DFT results

According to r2SCAN, PdGdSb [P6_3mc, no. 186] has a Bader volume averaged over Gd sites of 17.9 Å^3, a Bader volume averaged over Pd sites of 22.4 Å^3 and a Bader volume averaged over Sb sites of 28.3 Å^3. At the r2SCAN level, Sr2BN2H [Pnma] shows a Bader volume averaged over Sr sites of 18.4 Å^3, a Bader volume averaged over B sites of 3.8 Å^3, a Bader volume averaged over N sites of 21.9 Å^3 and a Bader volume averaged over H sites of 14.2 Å^3. At the r2SCAN+rVV10 level, Bi2Sn2Y5 [Cmce, no. 64] shows a Bader volume averaged over Y sites of 18.3 Å^3, a Bader volume averaged over Sn sites of 39.0 Å^3 and a Bader volume averaged over Bi sites of 45.6 Å^3. According to r2SCAN, Ruddlesden–Popper K3Cd2F7 [I4/mmm] has a Bader volume averaged over K sites of 20.9 Å^3, a Bader volume averaged over Cd sites of 13.5 Å^3 and a Bader volume averaged over F sites of 16.8 Å^3. At the r2SCAN+rVV10 level, Au2TlRbS2 [Amm2, no. 38] shows a Bader volume averaged over Rb sites of 25.6 Å^3, a Bader volume averaged over Tl sites of 30.0 Å^3, a Bader volume averaged over Au sites of 27.8 Å^3 and a Bader volume averaged over S sites of 27.0 Å^3. According to r2SCAN+rVV10, Ag3TeSe [R-3m] has a Bader volume averaged over Ag sites of 24.8 Å^3, a Bader volume averaged over Te sites of 33.2 Å^3 and a Bader volume averaged over Se sites of 28.5 Å^3. According to r2SCAN, Re2TbSiC [Cmcm, no. 63] has a Bader volume averaged over Tb sites of 15.6 Å^3, a Bader volume averaged over Re sites of 17.6 Å^3, a Bader volume averaged over Si sites of 13.6 Å^3 and a Bader volume averaged over C sites of 13.1 Å^3. According to r2SCAN, Zn3Rh4La2 [Cmce, no. 64] has a Bader volume averaged over La sites of 20.2 Å^3, a Bader volume averaged over Rh sites of 19.7 Å^3 and a Bader volume averaged over Zn sites of 13.9 Å^3. According to r2SCAN, InAgMg [P-6m2, no. 187] has a Bader volume averaged over Mg sites of 7.2 Å^3, a Bader volume averaged over Ag sites of 26.4 Å^3 and a Bader volume averaged over In sites of 28.8 Å^3. According to r2SCAN+U, CrV2O6 [C2/m] has a Bader volume averaged over Cr sites of 8.6 Å^3, a Bader volume averaged over V sites of 6.6 Å^3 and a Bader volume averaged over O sites of 12.2 Å^3. At the r2SCAN level, Pb3MnCa5 [P6_3/mcm, no. 193] shows a Bader volume averaged over Ca sites of 16.0 Å^3, a Bader volume averaged over Mn sites of 29.2 Å^3 and a Bader volume averaged over Pb sites of 51.8 Å^3. According to r2SCAN, Ca2MgPt3Si4 [P-4m2] has a Bader volume averaged over Ca sites of 13.2 Å^3, a Bader volume averaged over Mg sites of 5.7 Å^3, a Bader volume averaged over Pt sites of 27.2 Å^3 and a Bader volume averaged over Si sites of 16.4 Å^3.